Computed values

Task: estimate the PBEsol ΔSCF on r2SCAN+rVV10 geometries result for a surface Ga atom (bonded to 3 O, and to F of the adsorbate; 1.1 Å below the adsorbate-free surface's top heavy atom) beside intact adsorbed MoF6 on bare amorphous InGaZnO4 (coverage 0.86 per nm²) (remark: its lab check passed, but had no case like this; one small patch, and a learned potential made the glass; partly dissociated, with a bond stretched by over 18%; a bond of the surface opens).
Answer: EB(Ga 2p3/2) − EB(substrate Ga 2p3/2) 1.01 eV